Simulation summary

formula; space group; theory; remark; energy of mixing ΔE_mix (reference states: HgSe and HgS, both in space group P3221) [meV per atom]
triclinic Hg6S5Se; P1, #1; HSE06+D3(BJ); doubtful: it includes the strain energy of another functional's geometry; 3.368
triclinic Hg2SSe; P1, #1; DFT (LDA); doubtful: it includes the strain energy of another functional's geometry; 6.653